1. EuGe₃ (space group P6₃/mmc, hexagonal): DFT (PBEsol) DOS within ~0.2 eV of EF 0.579 states/eV per atom, spin polarization near the Fermi level 31.44 %, maximum local spin moment 6.467 Bohr magnetons
2. CaAg₂GeO₄ (space group I222, orthorhombic): DFT-LDA DOS within ~0.2 eV of EF 0.074 states/eV per atom
3. hexagonal yttrium disilicide, uniaxial strain ∥ [0001]: -2%: LDA+SOC DOS within ~0.2 eV of EF 0.584 states/eV per atom, average electron speed at the Fermi level 6.929 10⁵ m/s
4. Mo₄W₅ (space group C2/m, monoclinic), -3% (001) biaxial strain: TM DOS within ~0.2 eV of EF 0.512 states/eV per atom
5. Sc2Mn4SiGeC2 (space group Amm2), +2.25% shear strain between [100] and [001]: r2SCAN meta-GGA DOS within ~0.2 eV of EF 0.410 states/eV per atom, spin polarization near the Fermi level -13.88 %, maximum local spin moment 1.881 Bohr magnetons, strain energy per atom 1.533 meV per atom, shear stress 1.665 GPa
6. Sn3Si2 (space group R-3m), at 0.5 GPa: r2SCAN meta-GGA DOS within ~0.2 eV of EF 0.029 states/eV per atom
7. MnSn₂ (manganese distannide) (space group I4/mcm, tetragonal), uniaxial strain ∥ [001]: +0.8%: SCAN DOS within ~0.2 eV of EF 0.448 states/eV per atom, spin polarization near the Fermi level -13.00 %, maximum local spin moment 2.686 Bohr magnetons [lab value: unstrained MnSn2 (tetragonal, I4/mcm): ordered moment = 2.33 μB (for Mn, 4.2 K)]
8. orthorhombic SrCuO₂: HSE06 hybrid DFT DOS within ~0.2 eV of EF 0.108 states/eV per atom